Calculated properties

According to PET-OMAD-S (machine-learned potential), HfSi2GeO8 in Cmmm has a G_H of 143.5 GPa, a Young's modulus (Voigt–Reuss–Hill average) of 362.1 GPa, a polycrystalline Poisson's ratio ν (Hill average) of 0.261, a longitudinal sound speed in the polycrystalline material of 8.315 km/s, a S-wave velocity of the polycrystalline material of 4.727 km/s and a θ_D from the mean sound velocity of 741.9 K.

At the PBEsol level, Sr2Cd4AlInSi2 in C2 (under 1.5 GPa pressure) shows a calculated E_g of 0.0 eV.

According to r2SCAN, BeMg3O4 in I-42m has a lowest optical phonon frequency at Γ (imaginary shown as negative) of 282.4 cm-1, an orientationally averaged electronic relative permittivity ε_r,∞ of 2.903, a long-wavelength refractive index n_∞ averaged over polarisation directions of 1.704 and a double refraction (n_e − n_o) of 0.011.

At the HSE06 level, Cd2HgSeTe2 in P3m1 shows a calculated E_g of 0.7 eV.

At the PBEsol level, MgCdZn2Te3S in Cm shows a ΔH_f of -0.6 eV atom⁻¹.

At the r2SCAN level, Nb3Mo5 in Im-3m shows a D(E) averaged from about 0.2 eV below to about 0.2 eV above E_F of 0.483 states/eV per atom, a G_H of 92.13 GPa, a Young's modulus (Voigt–Reuss–Hill average) of 244.8 GPa, an elastic stiffness c11 of 425.8 GPa, an elastic stiffness c12 of 144.4 GPa and an elastic stiffness c44 of 68.94 GPa.

At the r2SCAN level, EuAg2Zn2 in I4/mmm shows a total magnetic moment per atom of 1.5 μB per atom.

According to r2SCAN, TiTaRe2Mo4 in R-3m has a D(E) averaged from about 0.2 eV below to about 0.2 eV above E_F of 0.404 states/eV per atom.